Computed values

[PBEsol at r2SCAN's lattice] α-aluminium oxide (R-3c, No. 167), C–Ge complex (C(O)–Ge(Al)), charge +1, C1 symmetry: d(C–Ge) at the defect = 1.857 Å